Computed values

Crystal & Symmetry & Functional & Average Nb Bader charge [e] & Average Ni Bader charge [e] & Average Ga Bader charge [e] \\
\hline
Nb2Ni9Ga & P4/mmm & r²SCAN & 1.27 & -0.33 & 0.38 \\